Simulation summary

* trigonal dititanium carbide (R-3m): DFT-r2SCAN magnetization M 0.0 μB/atom
* NaBiF4 (sodium bismuth fluoride) (P3): r2SCAN+rVV10 magnetization M 0.0 μB/atom
* Tl2Cd2Pt3S6 (R-3m): r2SCAN+rVV10 magnetization M 0.0 μB/atom
* SrSiOS2 (P212121): DFT-r2SCAN magnetization M 0.0 μB/atom